Formula	Symmetry	Method	Remark	Result
cubic HfRuCoAl	No. 216	r²SCAN	doubtful: the gap is so narrow that the bands may be crossed or inverted	calculated VBM–CBM gap 0.03 eV
Cu2HgSnSe2S2	Fmm2	MACE-MPA-0 (machine-learned potential)	-	G<sub>H</sub> 17.94 GPa; isotropic Young's modulus in the Voigt–Reuss–Hill (VRH) scheme 48.44 GPa; highest Γ-point phonon frequency of the simulation cell 283.1 1/cm; mixing energy relative to Cu<sub>2</sub>HgSnSe<sub>4</sub> and Cu<sub>2</sub>HgSnS<sub>4</sub> in the I-42m structure 3.315 meV per atom; Voigt-Reuss-Hill Poisson ratio ν<sub>VRH</sub> 0.350; longitudinal sound velocity v<sub>l</sub> (polycrystalline) 3.644 km/s